DFT results

compound & symmetry & theory & bulk modulus B$_0$ [GPa] \\
\hline
Pt$_3$Pd$_5$Si$_8$ & Cm & PET-OMat-S (machine-learned potential) & 154 \\
Zr$_4$C$_3$N & Pm$\bar{3}$m & MACE-MPA-0 (machine-learned potential) & 269 \\
Fe$_7$CoPtNi$_5$ & P4mm & EAM (force field) & 143 \\
Mg$_2$PtHg & P6$_3$/mmc & PET-OMAD-S (machine-learned potential) & 86 \\